Calculated properties

compound	space group	system	method	remark	result
MgO	-	complex formed by Na incorporated on the Mg sublattice and N incorporated on the O sublattice, in its lowest form at each charge	DFT (r2SCAN)	not checked against measurements	Ω<sub>rel</sub> at q = 0 7.8 Å³
Ru(0001) covered by a quarter monolayer of hcp-hollow O in a (2×2) structure	-	band of the rock of CH3 bonded to N (mixed with the antisymmetric deformation of CH3 bonded to N; the highest in wavenumber of 3 such; 4 modes per cell) at the reacting site after the step Hf(NMe2)4 → Hf(NMe2)3* + NMe2*, 1.0 nm² cell	DFT (PBEsol)	such values missed their lab check in r2SCAN+rVV10; the product may have lower forms	intensity-weighted band centre (harmonic) 1209 cm-1
α-cristobalite SiO<sub>2</sub>(101) with OSiMe3 and OH coverages of 2.4 and 2.4 nm⁻²	-	O atom (in a molecule with no bond to the surface; bonded to P; accepting an H bond from O) of intact adsorbed BuPO3H2, coverage 0.61 per nm²	HSE06 ΔSCF on r²SCAN+rVV10 geometries	not checked against measurements; one of several forms of this termination	core-level O 1s binding-energy shift (relative to O bonded to P in gaseous BuPO3H2) -0.92 eV
hydroxylated monoclinic ZrO2(001), with 7.5 bridging OH per nm², after replacing 0.9 OH per nm² by F	-	1.07 nm² cell	HSE06//r²SCAN+rVV10	-	valence band edge of the top half of the slab, referenced to the vacuum level -7.98 eV; conduction band edge of the slab's upper half on the absolute (vacuum) scale -2.46 eV
bare β-Ga2O3(010)	-	C atom (bonded to O and 2 C) of intact adsorbed acetylacetone (enol), coverage 0.73 per nm²	r²SCAN on r²SCAN+rVV10 geometries	the surface is metastable, as it has a lower form; at best metastable, as a reacted form is lower; a bond of the surface opens	Bader atomic charge q(C) in the electronic ground state 0.78 e
Al vacancy with 3 added H atoms near the amorphous Al<sub>2</sub>O<sub>3</sub>/amorphous InGaZnO<sub>4</sub> interface	-	1.8 Å into the amorphous Al2O3 from interface 1	hybrid DFT (HSE06)	one site in one model; not checked against measurements	energy required to remove 3 H as free atoms, with the charge staying at 0 15.37 eV; passivation energy gain relative to 3 free H atoms (positive = bound), for the Fermi level at E<sub>V</sub> in a-InGaZnO<sub>4</sub> 15.37 eV
sinoite (N<sub>2</sub>OSi<sub>2</sub>)	-	Sc incorporated on the Si sublattice, net spin 2 μB at charge +1 and 1 μB at charge 0	HSE06 + one-dimensional multiphonon theory	from an extrapolated curve; such values missed their lab check badly, and real capture can be far faster	σ<sub>p</sub>(T = 300 K) for direct multiphonon capture of a hole at a defect of charge 0 2.5e-16 cm²; σ<sub>p</sub>(T = 150 K) for direct multiphonon capture of a hole at a defect of charge 0 8.2e-17 cm²; σ<sub>p</sub>(T = 450 K) for direct multiphonon capture of a hole at a defect of charge 0 6.1e-16 cm²; nonradiative hole capture coefficient at 300 K, direct multiphonon emission, for a centre initially in charge state 0 1.9e-09 cm³/s; thermal activation energy of σ<sub>p</sub> near 300 K, hole capture by the defect in charge state 0 0.06 eV
a-In-Zn-O (In:Zn = 1:3) containing an Cl_i defect	-	mean over sites	DFT (r2SCAN)	a learned potential made the glass; not checked against measurements; a lower hop is often missed; one hop doesn't show how mobile it is	lowest E<sub>m</sub> for one Cl hop, q = -1 1.29 eV
(0001)-oriented β-Si<sub>3</sub>N<sub>4</sub> with 6.0 F per nm² and 6.0 NH per nm²	-	Cl atom (bonded to Al; one of 3 alike) of intact adsorbed AlCl3, coverage 0.67 per nm²	HSE06 ΔSCF on r²SCAN+rVV10 geometries	not checked against measurements	Cl 2p3/2 binding energy shift relative to Cl bonded to Al in gas-phase AlCl<sub>3</sub> -1.82 eV
HfO<sub>2</sub>(001) (monoclinic, clean surface)	-	ordered monolayer of the sulfonic acid C6H6O3S (R-SO3H → RSO3* + H*, R = phenyl, H* on a surface anion), 3.79 molecules per nm², 2 per cell	rev-vdW-DF2	not checked against measurements; the surface may rebuild to a lower form	energy change per molecule on reaction of the gas with the uncoated surface (negative if energy is released) -2.91 eV; area-normalized reaction energy with respect to the uncoated substrate and the vapor (negative values favorable) -11.0 eV/nm²
V-doped Σ3 (111)[1-10] symmetric tilt grain boundary in bcc Mo	-	one solute atom per 0.69 nm²	DFT (r2SCAN)	only its sign was checked against measurements	Δ(2γ_int) per solute atom in the Rice-Wang model, solute at its most stable site on either fracture surface (negative = embrittling) 0.02 eV; W<sub>sep</sub>(segregated) − W<sub>sep</sub>(clean), solute at the lowest-energy site on either fracture surface 0.00 J/m2
interstitial N atom in the subsurface layers of the Al/Ru-terminated RuAl(110) slab	-	the most weakly bound atom of an adsorbed layer of 5.3 N atoms/nm² (4 per cell), with the others left on the surface, most stable site 2.15 to 4.3 Å deep	rev-vdW-DF2	-	vibrational wavenumber of N in the frozen host (lowest of its three modes) 470 cm-1; middle of the three vibrational frequencies of N (host atoms fixed) 504 cm-1; highest of the three N normal-mode frequencies in a rigid host 740 cm-1
SiO2 on the polar faces of GaN	-	Ga dangling bond (backed by three N) with added O (charge +1; 0.3 Å into the GaN from the interface at the Ga face (0001) of GaN; nearest its centre are Ga at 0.9 Å, O at 0.9 Å and N at 1.8 Å) in a stack	PBEsol on HSE06 geometries	atoms' shifts narrowly missed their lab check; one small model of the interface	initial-state contribution to the defect-induced Ga 2p binding-energy shift of an atom 0.9 Å from the defect's center 1.46 eV; initial-state contribution to the defect-induced N 1s binding-energy shift of an atom 1.8 Å from the defect's center 1.85 eV; initial-state contribution to the defect-induced N 1s binding-energy shift of an atom 2.4 Å from the defect's center 0.78 eV; initial-state contribution to the defect-induced N 1s binding-energy shift of an atom 2.5 Å from the defect's center 0.89 eV; initial-state contribution to the defect-induced Ga 2p binding-energy shift of an atom 3.0 Å from the defect's center 0.38 eV; change in Ga 2p binding energy on introducing the defect (initial-state model, single atom, lower in value of 2 kinds of site 3.1 Å from the defect centre) 0.21 eV
O<sub>3</sub> on clean tetragonal SrTiO<sub>3</sub>(001) with an outermost SrO layer	-	coverage 0.83 per nm², intact	r²SCAN+rVV10	the real surface's reconstruction is left out; at best metastable, as a reacted form is lower in r2SCAN+rVV10	adsorbate charge state from Bader charge analysis (net charge, electron gain negative) -0.83 e; VL shift upon adsorption 0.78 eV; unsigned net spin moment of the adsorbate by Hirshfeld population analysis 0.86 μB
cubic BP	-	La incorporated on the B sublattice, charge +1, 1 unpaired electron, La relaxed off the site, no free-carrier scattering, 1e20 defects/cm³	HSE06 (partly with r²SCAN force constants) + T-matrix and Boltzmann transport	the same calculation in r2SCAN missed its lab check on dopants that give free carriers; leaves out scattering by the defect's spin or reorientation; rough, as its electronic state depends on the k-points	mean phonon-defect scattering rate at 1.5 THz (force-constant perturbation only) 0.51 ns⁻¹; mean phonon-defect scattering rate at 2 THz (force-constant perturbation only) 2.0 ns⁻¹; mean phonon-defect scattering rate at 3 THz (force-constant perturbation only) 31 ns⁻¹; mean phonon-defect scattering rate at 4 THz (force-constant perturbation only) 340 ns⁻¹; mean phonon-defect scattering rate at 6 THz (force-constant perturbation only) 150 ns⁻¹; mean phonon-defect scattering rate at 8 THz (force-constant perturbation only) 170 ns⁻¹
PtSSe/HfS<sub>2</sub> van der Waals bilayer sliding from AbC AcB to AbC BaC stacking, upper PtSSe layer with Se facing HfS<sub>2</sub>, S facing vacuum and Pt in between	-	sites lettered from the bottom, anions in capitals, strained to a common lattice	r²SCAN+rVV10	not checked against measurements	unit cell length a 3.617 angstrom; equi-biaxial in-plane strain ε<sub>∥</sub> in HfS<sub>2</sub> -0.29 %; biaxial strain imposed on the PtSSe (Se-Pt-S from the bottom) layer 0.28 %; size of the electrostatic potential jump across an isolated PtSSe layer strained to this lattice 0.737 V; change in the electrostatic potential step (top vacuum minus bottom vacuum) -92.7 mV; switchable out-of-plane polarization P_2D (half the absolute change in dipole per area) 0.410 pC/m
zircon-type HfO<sub>4</sub>Si	-	complex formed by P incorporated on the Si sublattice and La incorporated on the Hf sublattice, charge +1, spin 1/2, about C2v symmetry, nucleus: Si with 4 O at 1.61 to 1.62 Å, 4.18 Å from the atom with the most spin, mean of 2 alike	DD-PBE0 on HSE06 geometries	the isotropic part lacks core polarization	²⁹Si Fermi contact term 8.66 MHz; axial spin-dipolar term b of the ²⁹Si A-tensor (A∥ = a<sub>iso</sub> + 2b) -0.48 MHz
amorphous oxide with a metal composition of In:Ga:Zn = 10:1:1	-	Ga atom (bonded to 4 O; 3.18 Å from the defect) at interstitial H (charge -1; as H on metal; nearest metals In at 1.8 Å, In at 2.8 Å, Zn at 2.9 Å, Ga at 3.2 Å and In at 3.2 Å)	LAK on r²SCAN geometries	such values missed their lab check; a learned potential made the glass; usually not the lowest form at this charge; includes a lasting rearrangement of the glass	C_Q(⁷¹Ga) -10.2 MHz
bare AlN(10-10)	-	surface N atom (bonded to 3 Al, and to Ta of the adsorbate; 0.2 Å above the adsorbate-free surface's top heavy atom) beside reacted Ta(NMe2)5 (split into C8H24N4Ta (on Al and N) and C2H6N (on Al)), coverage 0.59 per nm²	r²SCAN+rVV10	other products may be lower	shortest N–Al bond length 1.96 angstrom; max. N-Al bond distance 1.98 angstrom; r(N_surf–Ta_ads) 1.97 angstrom
amorphous silicon oxycarbide with 9% C and no H (modelled as Si42C10O64)	-	reaction Si-O + CH3OH → Si-OCH3 + H-O of one molecule with one Si-O bond, at one 1.67 Å bond picked for a low transition state, with the attacked Si bonded to 4 O, and the leaving O to 2 Si at an angle of 133° to the bond	r²SCAN+rVV10	not checked against measurements; the glass is a bond-switching model; other bonds change too	energy of the pre-reaction complex relative to the gas-phase molecule and the bare glass -0.96 eV
bulk LiF	Fm-3m	etch reaction LiF(s) + H2O(g) → Li(OH)(g) + HF(g)	r²SCAN+rVV10	-	energy change of the overall reaction per etched atom 3.79 eV
GeH<sub>2</sub>(OH)-GeH<sub>3</sub> + ClO⁻ reaction (aqueous Ge-Ge oxidation, cluster model of Ge)	-	3 further explicit waters, etchant at 1 mol/L, multistep oxidation	LC-ωPBE-D3(BJ)/SMD//B3LYP-D4	this method missed its lab check; the change with temperature is unreliable; only the oxidant's O transfer was searched, and its Cl transfer may be much faster; ωB97M-V's barriers for Ge and SiGe are far above those from measured etch rates	log₁₀(k<sub>TST</sub>/s⁻¹) per bond (80 °C, [etchant] = 1 M) -7.0
amorphous Al2O3 on β-Ga2O3(-201)	-	O atom (bonded to 3 Al at 1.74 to 1.90 Å; 2.6 Å from the defect's centre; 4.7 Å into the amorphous Al2O3 from the other interface) at an O vacancy (charge +2; 5.4 Å into the amorphous Al2O3 from the interface) in a stack	HSE06 ΔSCF	atoms' shifts narrowly missed their lab check; one small model of the interface; the glass has partly ordered; includes a wider rearrangement of the stack; atoms move off their sites	O 1s BE shift vs. the same atom without the defect 0.70 eV
barrier-top structure of the gas-phase oxygen transfer CuI + N<sub>2</sub>O → CuOI + N<sub>2</sub>	-	triplet path, step 2 of 2	ωB97X-D3(BJ)	-	absolute frequency of the imaginary mode 630 cm-1; internuclear distance R(Cu–N) of the additional bond between the two reactant fragments 2.32 angstrom; Cu-N MBO (additional reactant–reactant bond) 0.22; Hirshfeld partial charge summed over the first reactant's atoms 0.32 e; spin density summed over the first reactant's atoms 0.84